formula	system	theory	E_vac − E_F [eV]
Sr4RhAg	(010) film, about 14 Å thick (on the ordered crystal's own axes)	r2SCAN	2.64